Computed values

- In₆Pt₄Ca (space group #121): r2SCAN meta-GGA density 10.26 g/cm³, energy above competing phases 25 meV/atom, cohesive energy 4.24 eV/atom, states at Fermi level 0.45 per eV per atom
- L12 Al₃Sc: r²SCAN+rVV10 elongation of the equilibrium shape 1, flatness of the equilibrium shape 1, share of the equilibrium shape on its main form of face 49 %, mean surface energy of the equilibrium shape 1.583 J/m², formation energy of a 5 nm particle -0.274 eV per atom, sphericity of the equilibrium shape 0.95
- chromatite (CrCaO₄), (100)-oriented surface: band alignment (HSE06, as a correction to r²SCAN) barrier for electrons from GaAs by HSE06 -0.86 eV, barrier for holes from GaAs by HSE06 3.34 eV, limiting barrier from GaAs by HSE06 at the most stable face -0.86 eV
- α-BeSO₄: r²SCAN+rVV10 net moment 0.00 μB per atom
- half-Heusler BiPdCe: r²SCAN+rVV10 density 9.51 g/cm³, energy above competing phases -71 meV/atom, cohesive energy 4.78 eV/atom
- Bi₂Sr₃Se₆ (space group #12), elements: metals: r2SCAN meta-GGA energy of the cheapest swap of two unlike atoms -0.11 eV
- TiNiSi-type LaPtSn (space group Pnma): GGA-PBEsol density 10.72 g/cm³, energy above competing phases 26 meV/atom, states at Fermi level 0.76 per eV per atom
- NbTi₂Ge₂ (space group #127), (211)-oriented surface: the study of adsorption in HSE06 (starting from r²SCAN's structures) adsorption energy of O by HSE06 -2.844 eV
- NbMn₂S₆ (space group #12), (001)-oriented surface: r2SCAN meta-GGA work function 5.47 eV
- Ir₂Co₅ (space group #12), (111)-oriented surface: r2SCAN meta-GGA work function 4.75 eV
- AgSi31B16P16 (space group C2): r2SCAN meta-GGA volume 15.3 Å³ per atom
- HgMoO4 (space group C2/c): HSE06 hybrid DFT net moment 0.00 μB per atom